Calculated properties

2H-MoS2:Te (P63/mmc, [Te] = 7.7×10²⁰ cm⁻³, 2.08% of S sites) (bulk layered material, ordered neutral dopants, lattice constants fixed at pristine r2SCAN+rVV10 values, SOC neglected) was studied in HSE06 on r²SCAN+rVV10 geometries (remark: not checked against measurements), where its energy of the conduction valley at K relative to the band edge (undoped host) equals 0.001 eV and its change on doping in the energy of the conduction valley at K relative to the band edge equals 0.060 eV.
Within HSE06 at r²SCAN's lattice, C on O's site next to interstitial Ga in β-Ga2O3 (space group C2/m) (charge +3, at a 3-fold site of O, C1 symmetry, local vibrational mode: the only one found about its light atoms) (remark: its lab check passed, but had no case like this) is found to have a harmonic wavenumber of 897 cm-1.
Within PBEsol on r²SCAN geometries, an extra Y atom in amorphous W36Si14N50 (relaxed from the largest voids, mean over sites) (remark: the same calculation in r2SCAN missed its lab check; a learned potential made the glass; some hops don't start from their lowest state; single hops understate the barrier to diffusion) is found to have a barrier of the easiest single hop of 1.77 eV.
Within r2SCAN, an O atom (bonded to 1 In, 2 Ga and 1 Zn; to 1 In, 2 Ga and 2 Zn without the defect; 3.96 Å from the defect) at an O vacancy with one H 2.3 Å away (charge -1; as H on metal; the missing O was bonded to 3 In and 1 Ga; the metals nearest to the vacant site are In at 1.9 Å, In at 1.9 Å, Ga at 2.1 Å, In at 2.6 Å and Ga at 3.6 Å) in amorphous InGaZnO4 (remark: such values missed their lab check; a learned potential made the glass; it may ionize in a larger cell; metals trap two of the electrons, and in HSE06 such forms are almost never as stable as charge +1) is found to have a quadrupole coupling C_Q of ¹⁷O of 2.44 MHz and a field-gradient asymmetry η of 0.49.
oxygen vacancy with incorporated fluorine near the interface between amorphous HfO2 and the amorphous SiO2 beneath it (in the amorphous SiO2, 0.8 Å away from interface 1) was studied in HSE06 (remark: one site in one model; a nearby site is lower; a lower state of another sort isn't counted; not checked against measurements), where its binding energy (positive if bound) relative to a free F atom (Fermi level at the VBM of amorphous HfO2) equals 3.75 eV.
the cleavage of the Ge–Ge bond in GeH2(GeH3)-GeH3 (Ge cluster model) by HF in aqueous solution (direct reaction in 1 M etchant without forming an adduct, 6 extra explicit solvent waters) was studied in r²SCAN-D4/SMD//B3LYP-D4 (remark: this method missed its lab check; ωB97M-V's barriers for Ge and SiGe are far above those from measured etch rates), where its Gibbs energy barrier at 25 °C (largest rise from the reactants or any minimum reached first) equals 152.4 kJ/mol and its log10 of the Eyring rate per bond in s⁻¹ (25 °C, 1 mol/L of etchant) equals -13.9.
O on C's site next to a vacancy of C in 4H-SiC (space group P63mc) (on the hexagonal site of C and the quasi-cubic site of C, net spin 1 μB at charge +1 and 0 μB at charge 0) was studied in r²SCAN + one-dimensional multiphonon theory with HSE06 coupling (remark: from an extrapolated curve; other routes probably dominate; such values missed their lab check badly, and real capture can be far faster), where its direct multiphonon capture cross-section at 300 K (electron capture at charge +1) equals 5.6e-18 cm² and its direct multiphonon capture cross-section at 300 K (hole capture at charge 0) equals 5.1e-18 cm².
Within r²SCAN-D4//ωB97X-D3(BJ), the gas-phase abstraction Rh(EtCp)(chd) + H → Rh(cyclo[CH2CHCHCHCHCH])(EtCp) + H2 (chd: 1,3-cyclohexadiene) (remark: the same calculation in ωB97M-V missed its lab check on activation energies) is found to have an activation enthalpy at 298 K (from separated reactants, doublet path) of -22.6 kJ/mol.
Within r²SCAN with HSE06 band edges, P on Zn's site in MgZnO2 (space group Pmc21) (an ordered alloy) (remark: a further charge may be stable) is found to have a highest stable charge of 3 e and a lowest stable charge of 1 e.
Within HSE06, Ba substituting for Hf next to W substituting for Hf in monoclinic HfO2 (charge -2, spin 1, about C1 symmetry, nucleus: O with 2 Hf at 2.05 to 2.07 Å and 1 W at 2.08 Å, 2.08 Å from the atom with the most spin) is found to have a principal ¹⁷O hyperfine value (smallest in size) of -1.56 MHz, a principal ¹⁷O hyperfine value (middle in size) of 2.64 MHz, a principal ¹⁷O hyperfine value (largest in size) of 7.26 MHz and a core-polarization part of the isotropic ¹⁷O hyperfine coupling of 1.64 MHz.
An O atom (bonded to 2 In and 2 Ga; to 1 In and 2 Ga without the defect; 3.91 Å from the defect) at an O vacancy holding one H (charge -1; as H on metal; the missing O was bonded to 1 In and 2 Ga; nearest metals Ga at 2.0 Å, Ga at 2.2 Å, In at 2.3 Å, In at 2.8 Å and In at 3.5 Å) in amorphous In-Ga oxide (In:Ga = 1:1) was studied in r2SCAN (remark: such values missed their lab check; a learned potential made the glass; metals trap two of the electrons, and in HSE06 such forms are almost never as stable as charge +1; includes a lasting rearrangement of the glass), where its quadrupole coupling C_Q of ¹⁷O equals 3.22 MHz and its field-gradient asymmetry η equals 0.52.
An ordered monolayer of the carboxylic acid C8H8O2 (R-COOH → RCOO* + ½ H2, R = benzyl) on bare Al(111) (4.84 molecules per nm², 2 per cell) was studied in rev-vdW-DF2 (remark: not checked against measurements; a thicker slab binds a little more weakly), where its reaction energy per molecule (from the uncoated surface and the gas, negative if favourable) equals -2.08 eV and its reaction energy per area (from the uncoated surface and the gas, negative if favourable) equals -10.1 eV/nm².
the gas-phase dissociative ionization e⁻ + NbCl4(OtBu) → NbCl3(OtBu) + Cl⁺ + 2 e⁻ was studied in PBE0-D3(BJ)//ωB97X-D3(BJ) (remark: not checked against measurements), where its thermochemical threshold energy at 0 K equals 16.18 eV.
A Si atom (bonded to 1 O at 1.65 Å and 3 Si at 2.33 to 2.37 Å; bonded to the added O; 1.9 Å into the Si from the Si/SiO2 interface at the channel's upper face) at interstitial O (charge 0; 0.8 Å into the Si from the Si/SiO2 interface at the channel's upper face) in a stack of HfO2/SiO2 bilayer on (001) silicon was studied in HSE06 ΔSCF (remark: atoms' shifts narrowly missed their lab check; one small model of the interface; the frozen core made Si's shifts 12% too large in test molecules), where its core-level Si 2p binding-energy shift (relative to the mean line inside the Si without the defect) equals 0.68 eV.
adsorbed AlCl3 on Al-terminated Al3Ti(110) carrying 15.0 pre-adsorbed F per nm² (surface cell area 1.4 nm²) was studied in rev-vdW-DF2 (remark: this method missed its lab check on clean surfaces; the surface itself rearranges; the layer rearranges into a lower form than its reference; an adsorbed state may be short-lived; may include a further rebuilding of the surface; it binds differently on the clean surface), where its change in adsorption energy from the clean surface (positive if weaker) equals 1.00 eV.
Within r2SCAN, Ag on La's site in cubic La2O3 (space group Ia-3) (on the 24d site with 6 O neighbours at a mean 2.45 Å) (remark: this charge state isn't settled) is found to have a Bader charge of the Ag atom (defect charge +3) of 1.12 e, a Bader charge of the Ag atom (defect charge 0) of 1.11 e, a Bader charge of the Ag atom (defect charge -1) of 0.84 e, a Bader charge of the Ag atom (defect charge -2) of 0.52 e and a Bader charge of the Ag atom (defect charge -4) of -0.48 e.
A C atom (in C6H18N3Zr; bonded to 3 H and N; one of 6 alike) of the adsorbed product of the step O-H* + Zr(NMe2)4 → O-Zr(NMe2)3* + HNMe2 on a-Ta2O5 functionalized with OH at 4.7 groups/nm² (surface concentration Γ = 0.79 nm⁻²) was studied in r²SCAN on r²SCAN+rVV10 geometries (remark: one small patch, and a learned potential made the glass; the surface is metastable, as it has a lower form; the product may have lower forms), where its Bader charge of C (ground state) equals 0.32 e, its Bader charge of C (with the core hole, counting its charge) equals -0.76 e, its adsorbate's gain of Bader electrons with the core hole (which overstates the charge transfer) equals 0.10 and its range of the initial-state C 1s shifts over the like atoms (highest less lowest) equals 0.29 eV.
An O atom (bonded to 1 In, 2 Ga and 1 Zn; 3.27 Å from the defect) at interstitial H (charge -1; as a hydroxyl; nearest metals Zn at 2.4 Å, Ga at 2.4 Å, Ga at 2.4 Å, Ga at 2.5 Å and Ga at 2.7 Å) in amorphous indium gallium zinc oxide with an atomic ratio of In:Ga:Zn = 1:4:1 was studied in r2SCAN (remark: not checked against measurements; a learned potential made the glass; metals trap two of the electrons, and in HSE06 such forms are almost never as stable as charge +1; includes a lasting rearrangement of the glass; without the cell's charged background, about 0.2 eV higher per unit of positive charge; with the core hole its sign may differ), where its initial-state O 1s binding-energy shift (relative to its element's mean in the defect-free film) equals -0.11 eV and its initial-state O 1s binding-energy shift (relative to the same atom without the defect) equals -1.13 eV.
N-vacancy defect near the interface between Al2O3 and Al0.25Ga0.75N(0001) (1.5 Å from the Al2O3/Ga-face Al0.25Ga0.75N(0001) interface (interface 1), on the Al0.25Ga0.75N side) was studied in HISS (remark: one site in one model; a metastable level in HSE06; the defect moves or rebonds away from this site; a lower state of another sort isn't counted; the same calculation in HSE06 missed its lab check), where its transition level above valence band of Al0.25Ga0.75N (+3/+2) equals 2.12 eV.
the dissociation of adsorbed CH3CH(CH3)NCHCHNC(CH2)CH3 into adsorbed CH3CH(CH3)NCH and CH3C(CH2)NCH on Ni/Si-terminated NiSi(010) (lattice parameters b < a < c) was studied in harmonic transition-state theory on rev-vdW-DF2 (remark: this method missed its lab check on barriers; the saddle has no imaginary mode on a rigid slab), where its log10 of the forward rate constant in s⁻¹ (200 °C) equals -1.0, its log10 of the forward rate constant in s⁻¹ (300 °C) equals 1.5, its log10 of the forward rate constant in s⁻¹ (400 °C) equals 3.2, its log10 of the backward rate constant in s⁻¹ (300 °C, per site at unit coverages) equals 0.0 and its log10 of the reaction probability per collision from the gas (300 °C) equals 0.0.
Random substitution of silicon by aluminum in TiSi2 (space group Fddd, No. 70) (11.9 defects per 100 lattice sites, i.e. 18% of the Si sublattice) was studied in r²SCAN on PBEsol geometries, where its rough share of the projected density of states at the Fermi level (on Ti) equals 84 %, its rough share of the projected density of states at the Fermi level (on Si) equals 13 % and its rough share of the projected density of states at the Fermi level (on Al) equals 3 %.
Cl substituting for O in Cu2O (space group Pn-3m, No. 224) (spin magnetic moments of 0 and 1 μB in charge states +1 and 0, respectively) was studied in HISS (remark: it has rearranged away from the named sites; one charge is never the lowest (negative U); from an extrapolated curve; such values missed their lab check), where its relaxation energy (charge 0, from the geometry of charge +1) equals 0.76 eV.
Within RPBE on rescaled r²SCAN geometries, the substitutional-interstitial Mn-O pair (Mn on the Al site) in RuAl (space group Pm-3m, No. 221) (CsCl-type structure, 108-site supercell, separation 1.95 Å, no shared host neighbours, O with 1 Al neighbours) (remark: not checked against measurements; the lone Mn would take another site where the host is poor in Ru) is found to have a binding energy (positive if they attract) of -0.374 eV.
Within r²SCAN+rVV10, a single Zn adatom on TiN(111), with a full layer of F in the places of the next N (unreacted with the surface) (remark: this method missed its lab check; an idealized termination) is found to have a binding energy against the free atom (positive if bound) of 0.11 eV.
Within HSE06 on r²SCAN geometries, an O atom (bonded to 1 In, 1 Ga and 1 Zn; 2.82 Å from the defect) at an O vacancy holding two H (charge +2; as one H on metal and a hydroxyl; the missing O was bonded to 4 Zn; nearest metals Zn at 1.8 Å, Zn at 2.1 Å, Zn at 2.7 Å, Zn at 2.9 Å and Ga at 3.5 Å) in amorphous In-Ga-Zn oxide (In:Ga:Zn = 1:3:6) (remark: such values missed their lab check; a learned potential made the glass) is found to have a quadrupole coupling C_Q of ¹⁷O of 5.31 MHz.
An In atom (bonded to 6 O; 3.80 Å from the defect) at an O vacancy with one H 2.3 Å away (charge -1; as H on metal; the missing O was bonded to 3 In; the metals nearest to the vacant site are In at 1.3 Å, In at 2.0 Å, In at 2.5 Å, In at 3.7 Å and In at 3.8 Å) in amorphous In-Ga mixed oxide with a molar In-to-Ga ratio of 3:1 was studied in HSE06 on r²SCAN geometries (remark: such values missed their lab check, which had only other elements; a learned potential made the glass; the structure isn't a minimum in HSE06; it may ionize in a larger cell; metals trap two of the electrons, and in HSE06 such forms are almost never as stable as charge +1), where its quadrupole coupling C_Q of ¹¹⁵In equals 169 MHz.
The band of the Ga-O stretch of O bonded to Ga and Hf (the higher in wavenumber of 2 such; one mode per cell) at the reacting site after the step Hf-O-H* + GaMe3 → Hf-O-GaMe2* + CH4 (earlier: HfCl4 binds at O-H and loses Cl as HCl, then H2O replaces the grafted group's Cl with OH, releasing HCl (three times)) on alpha-cristobalite SiO2 (101) surface carrying 4.9 × 10¹⁴ single silanols/cm² (cell area 1.6 nm²) was studied in rev-vdW-DF2 (remark: not checked against measurements; the product may have lower forms), where its infrared intensity (per cell, field normal to the surface) equals 1.1 km/mol.
Si at the coincidence interface of Ir(111) with Al-terminated α-Al2O3(0001) (one solute atom per 0.77 nm², matched at 3:1 surface cells, rotated by 30°, Al2O3 strained by -1.1% and -1.1%) was studied in PBEsol (remark: the same calculation in r2SCAN missed its lab check; an idealized interface, with no sites tried inside the Al2O3; the cell's two interfaces act on each other across the thin layer), where its Rice-Wang change in the work of separation per solute atom (negative if embrittling) (solute on the Ir fracture surface) equals 0.61 eV.
dissociation of adsorbed SiH3N(CH3)2 into SiH2N(CH3)2* and H* on Si-terminated NbSi2(10-12) bearing 3.9 N(CH3)2 per nm² (surface cell area 1.53 nm²) was studied in harmonic transition-state theory on r²SCAN+rVV10//rev-vdW-DF2 (remark: the same calculation in rev-vdW-DF2 missed its lab check on clean surfaces' barriers; the layer rearranges into a higher form than its reference, and a lower one may exist; getting through the layer probably has a higher barrier; no saddle, as the path falls straight to the products; may be too fast, as any rise to the separated fragments isn't counted), where its log10 of the reaction probability per collision from the gas (300 °C, if the layer doesn't block it) equals -1.3.
Within r²SCAN+rVV10//rev-vdW-DF2, CH3 loss from Al(acac)(CH3)2* giving Al(acac)(CH3)* + CH3* on Pt(111) (acac: acetylacetonate) (remark: the same calculation in rev-vdW-DF2 missed its lab check) is found to have an energy of the transition state relative to the gas-phase reactant of -1.98 eV.
the reaction Ir(EtCp)(chd)* → Ir(cyclo[C(CH2CH2)CHCHCHCH])(chd)* + H* on Ir(100) (chd: 1,3-cyclohexadiene) was studied in harmonic transition-state theory on r²SCAN+rVV10//rev-vdW-DF2 (remark: the same calculation in rev-vdW-DF2 missed its lab check on barriers; an adsorbate's ring lies on the surface, and has nearly left its metal), where its log10 of the backward rate constant in s⁻¹ (300 °C, per site at unit coverages) equals -30.0.
The N interstitial in rhombohedral Bi2Se3 was studied in r²SCAN+rVV10 with HSE06 band edges (remark: a lower state may be missing; this method missed its lab check on levels), where its zero phonon line (electron capture at charge +1) equals 0.42 eV, its relaxation energy (electron capture at charge +1) equals 0.48 eV and its classical barrier to nonradiative capture (electron capture at charge +1) equals 0.00 eV.